DFT results

| compound | system | method | remark | result |
|---|---|---|---|---|
| interstitial hydrogen in amorphous indium aluminum zinc oxide (In:Al:Zn = 3:1:2) | 154-atom cell, configuration 5 | HISS | a learned potential made the glass; not checked against measurements | charge transition level ε(+1/-1) below the CBM using the lowest-energy site of each charge state (-1 state restricted to the hydride) -0.55 eV; depth of the thermodynamic transition level ε(+1/-1) below the CBM, using the most stable site for each charge -0.30 eV |
| N-for-O substitution in amorphous Ga-Zn oxide with 1 Ga to every 1 Zn | O site, originally CN = 3 with r(O–Ga) = 1.85, 1.86, 1.87 Å | HSE06 | a learned potential made the glass; not checked against measurements, and a related check on crystals missed; a single hole may be bound too weakly; one site in one model | trap depth E_c − E_t (+1/0) 1.46 eV; trap depth E_c − E_t (0/-1) 1.28 eV; trap level E_t − E_v (+1/0) 1.68 eV; trap level E_t − E_v (0/-1) 1.86 eV |